[r2SCAN] RuAl (Pm-3m), in biaxial tension in (100), equal strains in the plane, free along its normal: small-strain biaxial modulus = 355 GPa
[r2SCAN] rhombohedral Al2O3 (R-3c, #167), corundum prototype, stretched to equal strain along both in-plane axes of (11-20), perpendicular strain optimized: small-strain biaxial modulus = 548 GPa